We ran DFT-r2SCAN on Fe substituting for Ru in YRu4P2 (P42/mnm) (1 in 16) and found that its unit-cell parameter a is 7.426 Å, its lattice constant c is 3.762 Å, its avg. dopant–NN distance (9 neighbors) is 2.568 Å and its change in average atomic volume is -0.387 %.

We ran DFT-r2SCAN on the sodium manganese tin bromide Na₂MnSnBr₆ (R3) and found that its unit-cell parameter a is 7.258 Å and its lattice constant c is 19.63 Å.

We ran DFT-r2SCAN on Ba5Sr2Au2 (P-3m1) and found that its unit-cell parameter a is 4.584 Å, its lattice constant c is 26.21 Å, its density ρ is 4.371 g/cm3, its average nearest-neighbour interatomic distance is 3.784 Å and its separation of the closest pair of atoms is 3.225 Å.

When Nb2VAu (P4/mmm) is calculated with DFT-r2SCAN, the unit-cell parameter a is 3.241 Å, the lattice constant c is 6.368 Å, the density ρ is 10.77 g/cm3, the average nearest-neighbour interatomic distance is 2.748 Å and the separation of the closest pair of atoms is 2.702 Å.

When InGaPSb (Pmm2) is calculated with DFT-r2SCAN, the unit-cell parameter a is 4.226 Å, the b is 4.251 Å and the lattice constant c is 12.07 Å.

When a Hg-for-Ag substitution in silver manganese fluoride Ag₂MnF₆ (C2/m) (sublattice concentration 1/6) is calculated with DFT-PBEsol, the unit-cell parameter a is 5.542 Å, the b is 9.256 Å, the lattice constant c is 4.819 Å, the avg. dopant–NN distance (6 neighbors) is 2.363 Å and the change in average atomic volume is 1.639 %.

When CuBSe2 (Pna21) is calculated with DFT-r2SCAN, the unit-cell parameter a is 6.135 Å, the b is 7.387 Å and the lattice constant c is 5.987 Å.

We ran DFT-r2SCAN on GaBP₂ (P4̄m2) and found that its unit-cell parameter a is 3.487 Å and its lattice constant c is 5.143 Å.

When intermetallic CaPt₂In (P6₃/mmc) is calculated with DFT-r2SCAN, the unit-cell parameter a is 4.566 Å, the lattice constant c is 9.010 Å, the density ρ is 11.13 g/cm3, the average nearest-neighbour interatomic distance is 2.817 Å and the separation of the closest pair of atoms is 2.749 Å.

When an Y-for-Sc substitution (next to 3 Ga, 1 Ni, 4 Ru and 6 Sc) in intermetallic Sc₄Ru₂NiGa (R3̄m) (sublattice concentration 1/16) is calculated with DFT-r2SCAN, the unit-cell parameter a is 4.569 Å, the lattice constant c is 22.42 Å, the avg. dopant–NN distance (14 neighbors) is 3.051 Å and the change in average atomic volume is 1.412 %.

We ran DFT-r2SCAN on the magnesium cadmium mercury selenide Mg₂CdHgSe₄ (I4̄2m) and found that its unit-cell parameter a is 6.074 Å and its lattice constant c is 12.01 Å.

We ran DFT-r2SCAN on intermetallic CuInSn (P4/nmm) and found that its unit-cell parameter a is 4.487 Å, its lattice constant c is 6.393 Å, its density ρ is 7.664 g/cm3, its average nearest-neighbour interatomic distance is 2.752 Å and its separation of the closest pair of atoms is 2.746 Å.

When a Pt-for-Pd substitution (site 1 of 5) in magnesium palladium antimonide MgPd₁₄Sb (P4/mmm) (sublattice concentration 1/28) is calculated with DFT-r2SCAN, the unit-cell parameter a is 5.594 Å, the lattice constant c is 7.804 Å, the avg. dopant–NN distance (12 neighbors) is 2.781 Å and the change in average atomic volume is 0.026 %.

We ran DFT-r2SCAN on Sb substituting for Bi in Sr2Ti2Bi2OF2 (Fmmm) (1 in 8) and found that its unit-cell parameter a is 5.808 Å, its b is 5.809 Å, its lattice constant c is 21.57 Å, its avg. dopant–NN distance (4 neighbors) is 2.882 Å and its change in average atomic volume is -0.476 %.

When intermetallic MgTiRh₄Zn₂ (P4/mmm) is calculated with DFT-r2SCAN, the unit-cell parameter a is 4.269 Å and the lattice constant c is 6.082 Å.

When ordered In₀.₂₅Ga₀.₇₅As (P3m1) is calculated with DFT-r2SCAN, the unit-cell parameter a is 4.070 Å and the lattice constant c is 13.47 Å.